Simulation summary

| Compound | Method | Remark | Activation barrier from reactants adsorbed at infinite separation [eV] |
|---|---|---|---|
| Mo(CH2CHCH2)* + O* -> Mo* + CH2CH(CH2)O* on molybdenum(111) | r2SCAN+rVV10//rev-vdW-DF2 | the same calculation in rev-vdW-DF2 missed its lab check; the saddle has no imaginary mode on a rigid slab; the saddle is only one stage's, and another may be higher; DFT didn't follow the whole path | 2.25 |
| CH2CHC(C)O + O → CHCHC(C)O + OH reaction with all species adsorbed on Ru(10-15) | r2SCAN+rVV10//rev-vdW-DF2 | the same calculation in rev-vdW-DF2 missed its lab check | 1.84 |